Computed values

1. LaRh₆Sn₄ in P6̄m2, No. 187, indium incorporated on the tin sublattice (In_Sn) (6-fold site), dopant: In, 12.5%: rev-vdW-DF2 electronic DOS in a window of about ±0.4 eV centered on the Fermi energy 0.531 states/eV per atom
2. calcium fluorotitanate (CaTiF₆) in C2/m, No. 12, (100)-oriented surface, 12.3 Å thick film: HSE06 calculated smallest direct gap 6.846 eV